Computed values

Within MVS, the (110) surface plane of cubic TiPdNiGa [F-43m] (4.2 Å film) is found to have a workfunction of 4.29 eV. The (110) surface plane of tetragonal RuIrCuAl [P4mm] (4.0 Å film) was studied in r2SCAN, where its workfunction equals 4.91 eV.